DFT results

1. CsLaTeBr2 [Cmcm]: r2SCAN+rVV10 shifted to the HSE06 gap static refractive index n(0) 2.10, optical dielectric constant 4.42, index of refraction at 589 nm 2.23, Δn(λ → ∞) 0.211, optical anisotropy Δn (589 nm) 0.289, direct-transition absorption onset at α = 1 × 10⁴ cm⁻¹ 1.85 eV
2. C₈H₆CaO₅ [P2₁/c]: r2SCAN+rVV10 H 1s orbital occupancy per atom 0.6, VBM-referenced center of mass of the occupied H 1s partial DOS -5.55 eV, C 2p orbital occupancy per atom 2.6, VBM-referenced center of mass of the occupied C 2p partial DOS -4.47 eV, O 2p orbital occupancy per atom 4.8, VBM-referenced center of mass of the occupied O 2p partial DOS -3.16 eV
3. La₄Mg₃Rh₂ [P2/m]: r2SCAN La 5d orbital occupancy per atom 2.5, band center ε_5d − EF of occupied La states -1.70 eV, La 4f orbital occupancy per atom 0.2, band center ε_4f − EF of occupied La states -1.64 eV, Rh 4d orbital occupancy per atom 8.4, band center ε_4d − EF of occupied Rh states -2.49 eV
4. Ti₂Rh₃Sn₂ [R3m]: r2SCAN Ti 3d orbital occupancy per atom 2.7, band center ε_3d − EF of occupied Ti states -2.51 eV, Rh 4d orbital occupancy per atom 8.4, band center ε_4d − EF of occupied Rh states -3.39 eV, Sn 5s orbital occupancy per atom 1.3, band center ε_5s − EF of occupied Sn states -8.68 eV
5. CoSbS₂ [R3̄m]: r2SCAN spectral position of the reflectivity minimum 570 nm, R at the reflectance dip 48 %
6. Mg₇In₄ [P6̄m2]: r2SCAN PDOS(EF) of indium 5s orbitals per eV per atom of In 0.059, PDOS(EF) of indium 5p orbitals per eV per atom of In 0.44
7. KBa₂NpS₅ [Immm]: HSE06 calculated bandgap energy 1.4 eV
8. Ti₄Co₂Zn₅ [P2/m]: r2SCAN dNN(Ti–Co) 2.39 angstrom, NN Zn–Zn separation 2.47 angstrom, dNN(Co–Zn) 2.51 angstrom
9. Mg14ZnAl [P4/mmm]: r2SCAN mean atomic volume 21 Å^3/atom
10. KEu(SeO₃)₂ [C2/c]: r2SCAN dNN(Se–O) 1.69 angstrom, dNN(Eu–O) 2.38 angstrom, dNN(K–O) 2.66 angstrom
11. FrCr(SeO₄)₂ [R3̄]: r2SCAN+U selenium electric field gradient (Vzz) -6.34 ×10²¹ V/m², quadrupole asymmetry parameter for selenium 0.00
12. Sc₅AuSb₂ [Pbam]: r2SCAN resistivity × MFP, worst axis 39.4 ×10⁻¹⁶ Ω m², current spin polarisation P -5 %